Calculated properties

[r2SCAN with HSE06 band edges] Sr₃InRhO₆ in R-3c, Fe_Rh defect: trap level Et − Ev (0/-1) = 2.72 eV, trap depth Ec − Et (0/-1) = 0.60 eV
[r2SCAN with spin–orbit coupling] Co₃Al₄ in R-3m: magneto-crystalline anisotropy energy density K_MCA = 0.049 MJ/m³, magnetic anisotropy ΔE = 0.014 meV per magnetic atom
[r2SCAN meta-GGA] CaLaPd₂Pt₆B₂ in P6/mmm: principal EFG component Vzz at the Pt site = -22.5 ×10²¹ V/m², quadrupole asymmetry parameter for platinum = 0.61, principal EFG component Vzz at the B site = -0.37 ×10²¹ V/m², modulus of the boron nuclear quadrupole coupling e²Qq/h = 0.365 MHz, highest zero-field quadrupole resonance frequency of the B nuclei = 0.183 MHz
[r2SCAN meta-GGA] CrRh₂Ir in P4/mmm, Mössbauer hyperfine parameters of 193Ir: iridium quadrupole splitting Δ = -0.83 mm/s, principal EFG component Vzz at the Ir site = -5.35 ×10²¹ V/m², quadrupole asymmetry parameter for iridium = 0.00
[r2SCAN with spin–orbit coupling] Co2Pt in I41/amd: magneto-crystalline anisotropy energy density K_MCA = -6.50 MJ/m³, magnetic anisotropy ΔE = -0.76 meV per magnetic atom
[r2SCAN meta-GGA] Ni₂AuAl in P4/mmm: modulus of the gold nuclear quadrupole coupling e²Qq/h = 188 MHz, highest zero-field quadrupole resonance frequency of the Au nuclei = 94.1 MHz
[r2SCAN meta-GGA] Zr3NiIr2ZnGa2 in Amm2, 193Ir Mössbauer spectrum: iridium quadrupole splitting Δ = 5.91 mm/s, principal EFG component Vzz at the Ir site = 38.3 ×10²¹ V/m², quadrupole asymmetry parameter for iridium = 0.01
[r2SCAN with spin–orbit coupling] MnPt₉Al₂ in P4/mmm: μ_orb of Mn (spins ∥ c) = 0.024 μB
[r2SCAN meta-GGA] AcThPt₂ in R-3m: principal EFG component Vzz at the Pt site = -0.19 ×10²¹ V/m², quadrupole asymmetry parameter for platinum = 0.00
[r2SCAN+rVV10 with HSE06 band edges] F-43m ZnSe(100) on Pbca ZnSb(100) (remark: this method missed its lab check): conduction-band edge of ZnSe above that of ZnSb = 0.38 eV
[HSE06 hybrid DFT] alpha-quartz GeO2 in P3121, P on Ge's site next to Y on Ge's site (remark: the host may rearrange around P_Ge–Y_Ge(+2)): trap level Et − Ev (+2/+1) = 0.58 eV, trap depth Ec − Et (+2/+1) = 4.97 eV
[r2SCAN meta-GGA] Nd₃FeGaSe₇ in P6₃: mean-field ordering temperature excluding 4f moments = 202 K, θCW without 4f moments = -208 K